Br<sub>4</sub>Na<sub>2</sub>OTi (Imm2) by HSE06 => computed least direct gap 3.25 eV